formula & space group & system & functional & theoretical band-gap energy [eV] \\
\hline
HfGeO$_{4}$ & I$\bar{4}$m2, no. 119 & - & DD-PBE0 & 5.5 \\
W$_{4}$SeTe$_{7}$ & Cm, no. 8 & [001] axis strained uniaxially by -0.8% & r2SCAN+rVV10 & 0.9 \\